DFT results

amorphous SiO2 with 4.1 OH per nm², reaction OH* + Hhfac → hfac* + H2O (Hhfac = hexafluoroacetylacetone (enol)), 1.45 nm² cell, gas at 10 Pa | transition-state theory on rev-vdW-DF2//r2SCAN+rVV10 (remark: not checked against measurements; one patch of a glass that a learned potential made; the slab has a lower form) | Arrhenius activation energy for product desorption into the gas phase at 250 °C 0.20 eV | decadic logarithm of the rate constant for release of the gaseous product from the surface in s⁻¹ at 250 °C 12.9
β-Si3N4(0001) surface terminated with 6.0 OH nm⁻² and 6.0 NH nm⁻², reaction O-H* + Ru(dmpd)2 → O-Ru(dmpd)* + Hdmpd (Ru(dmpd)2 = bis(2,4-dimethylpentadienyl)ruthenium), 1.50 nm² periodic slab, gas held at 10 Pa | transition-state theory on ωB97M-V//r2SCAN+rVV10 (remark: not checked against measurements; the slab has a lower form) | Arrhenius activation energy for product desorption into the gas phase at 250 °C 1.18 eV | decadic logarithm of the rate constant for release of the gaseous product from the surface in s⁻¹ at 250 °C 9.0
amorphous Al2O3 surface with an OH density of 7.2 nm⁻², reaction Mo(cht)(CO)3 → Mo(cht)(CO)2* + CO (Mo(cht)(CO)3 = tricarbonyl(cycloheptatriene)molybdenum), 1.11 nm² periodic slab, gas held at 10 Pa | transition-state theory on r2SCAN+rVV10 (remark: not checked against measurements; one patch of a glass that a learned potential made; the slab has a lower form) | Arrhenius activation energy for product desorption into the gas phase at 250 °C 0.20 eV | log10 of the attempt frequency for desorption of the volatile product in s⁻¹ at 250 °C 14.4 | decadic logarithm of the rate constant for release of the gaseous product from the surface in s⁻¹ at 250 °C 12.4
hydroxylated m-HfO2(-111) (2.3 terminal OH/nm², 2.3 bridging OH/nm²), reaction O-H* + HfCl4 → O-HfCl3* + HCl, 1.31 nm² periodic slab, gas held at 10 Pa | transition-state theory on r2SCAN+rVV10 (remark: not checked against measurements; with estimated vibrations) | Arrhenius activation energy for product desorption into the gas phase at 250 °C 0.61 eV | log10 of the attempt frequency for desorption of the volatile product in s⁻¹ at 250 °C 16.4 | decadic logarithm of the rate constant for release of the gaseous product from the surface in s⁻¹ at 250 °C 10.6